DFT results

compound; theory; remark; work of separation [J/m²]
PbBi2Te4 (2L); r²SCAN+rVV10; this method failed a lab check: work of separation; 0.303